Simulation summary

1. CaC2 in P-1: r²SCAN G 31 GPa, Young's modulus of elasticity 81 GPa